Computed values

NaIn2AlF6 in Fm-3m
functional: GGA-PBE
bulk modulus: 42 GPa

Ag2ZnF4 in I4/mmm
functional: r2SCAN+rVV10
net spin moment: 0.00 Bohr magnetons per atom

LiBO2 (lithium metaborate) in P3_121
functional: r²SCAN
density: 2.94 g cm⁻³
cohesive energy per atom: 5.79 eV/atom
expt.: LiBO2 (P21/c): density = 2.18 g/cm³

Sc2PdSi2 in P4/mbm
functional: the RPA on formation and cohesion (on PBEsol's orbitals)
compound formation energy from RPA total energies: -0.92 eV/atom
cohesive energy in the random-phase approximation: 4.81 eV/atom

Pb6Cu2Sn2Se9 in C2/m
functional: r²SCAN
net spin moment: 0.00 Bohr magnetons per atom

AgAs2O6 in C2/m, double counting: following, kelvin: 600
functional: PBEsol+DMFT at 600 K with no U on the anions, paramagnetic
energy gap from paramagnetic DMFT: 0.0 eV
DMFT mass enhancement: 1.1
DMFT Sommerfeld coefficient C_el/T per formula unit: 9.8 mJ/(mol K²)
maximum persistent local magnetic moment along one axis in the paramagnetic state (DMFT): 0.1 Bohr magnetons
largest equal-time local moment along one axis in DMFT: 0.49 Bohr magnetons

CrNi2H2 in C2/m
functional: r²SCAN
max. atomic moment: 2.64 Bohr magnetons
saturation magnetisation μ_0M_s: 0.00 T
abs(P(E_F)): 0.0 %
energy change from FM to the most stable non-FM ordering: -273 meV per magnetic atom

Cr5GaGe2 in I4/mcm
functional: r²SCAN
volume per atom: 14.7 Å³/atom

Li3Ru6Zn2P6 in I4/mmm
functional: r²SCAN
net spin moment: 0.00 Bohr magnetons per atom

sulvanite copper niobium sulfide in P-43m
functional: G0W0 from r2SCAN, before the exciton
calculated G₀W₀ quasiparticle gap (excitonic effects neglected): 2.44 eV

NbICl in P-1
functional: r2SCAN+rVV10
max. atomic moment: 0.67 Bohr magnetons
saturation magnetisation μ_0M_s: 0.00 T
energy change from FM to the most stable non-FM ordering: -2 meV per magnetic atom

rutile (titania)
functional: r²SCAN
net spin moment: 0.00 Bohr magnetons per atom

LiMgPtSb in F-43m
functional: r²SCAN
bulk modulus: 94 GPa

K3BeF5 in I4/mcm
functional: r²SCAN
density: 2.73 g cm⁻³
energy relative to the most stable decomposition products: -3 meV per atom
cohesive energy per atom: 4.43 eV/atom

MnThI6 in R-3
functional: r2SCAN+rVV10
formation enthalpy: -1.12 eV/atom

K2FeCl5 in P4/mmm
functional: r2SCAN+U
max. atomic moment: 4.02 Bohr magnetons
saturation magnetisation μ_0M_s: 0.00 T
energy change from FM to the most stable non-FM ordering: -117 meV per magnetic atom